HSE12s gives BiAuCaBa (F-43m) a theoretical energy band gap of 0.6 eV. DFT (r2SCAN) gives Cu5ZrSb (P4/mmm) a theoretical energy band gap of 0.0 eV.